Computed values

Pb5Se3Te2 (C2/m, #12), (100) surface, t_film = 12.7 Å by DFT (PBEsol) → mean distance to the nearest neighbour 2.900 Å, distance between the film's outermost nuclei 11.18 Å, shortest distance between two atoms 2.790 Å